First-principles data

compound  space group  system  method  cubic anharmonic force as a percentage of the harmonic force at classical thermal displacements  four-phonon share of heat-carrying phonon scattering in per cent  coherences' conductivity κC as a percentage of total lattice thermal conductivity
Ca7NiIr2O12  R32, rhombohedral  absolute temperature 300 K  r2SCAN+U  15  10  30